{"compound": "Cu3Au-type Ni₃Sn", "method": "HSE06", "N(E) within ~0.2 eV of EF [states/eV per atom]": 0.430, "⟨vF⟩ [10⁵ m/s]": 2.236}